Calculated properties

Formula  Symmetry  Functional  Calculated band gap [eV]
VW2Te2Se4  P3m1, no. 156  HSE06 hybrid DFT  0.4